Compound, Symmetry, Case, Method, Result
Li2TaNbO6, R3, -, GW (G0W0 from PBE), computed energy gap 5.0 eV
Cd3SeTe2, Imm2, "(100) slab, 4.5 Å thin film", GGA-PBEsol, CBM depth below vacuum 3.5 eV